{"compound": "rock-salt lanthanum monoantimonide", "space_group": "Fm-3m, #225", "system": "(001) biaxial strain, ε = -3%", "method": "PBEsol", "remark": "doubtful", "resistivity ρ at 300 K [micro-ohm cm]": 33.1}
{"compound": "purple plague (gold dialuminide)", "space_group": "Fm-3m, #225", "system": "(110) biaxial strain, ε = -0.8%", "method": "PBEsol", "resistivity ρ at 300 K [micro-ohm cm]": 5.8, "lab value": "unstrained AuAl2 (face-centred cubic, Fm-3m): resistivity = 7.9 μΩ cm"}
{"compound": "Cu2 In1 Sn1", "space_group": "P-6m2, #187", "method": "PBEsol", "resistivity ρ at 300 K [micro-ohm cm]": 5.9}
{"compound": "hexagonal niobium diboride", "method": "r2SCAN", "resistivity ρ at 300 K [micro-ohm cm]": 9.8, "lab value": "resistivity = 12 μΩ cm (293 K)"}